r2SCAN+rVV10 gives tellurium-site iodine in rhombohedral antimony telluride (6c site, 3-fold coordinated by antimony, average site–Sb distance 3.00 Å) a Bader charge of the I atom (defect charge +1) of -0.39 e.